{"formula": "wurtzite GaN", "sg": "P63mc", "case": "Cd on Ga's site next to Cd on Ga's site, charge +1, spin 3/2, about C1 symmetry, nucleus: Ga with 4 N at 1.90 to 1.96 Å, 4.09 Å from the atom with the most spin", "xc": "r2SCAN on HSE06 geometries", "⁶⁹Ga quadrupole coupling constant [MHz]": 12.8, "Voronoi spin population of the atom [electrons]": -0.002}
{"formula": "β-Ga₂O₃", "sg": "C2/m", "case": "carbon replacing oxygen, charge -1, spin 1/2, on the O site with 3 Ga at a mean 1.87 Å, about Cs symmetry, nucleus: Ga with 1 C at 1.90 Å and 5 O at 1.97 to 2.24 Å, 1.9 Å from the atom with the most spin", "xc": "PBEsol on HSE06 geometries", "⁶⁹Ga quadrupole coupling constant [MHz]": -58.1, "Voronoi spin population of the atom [electrons]": 0.009}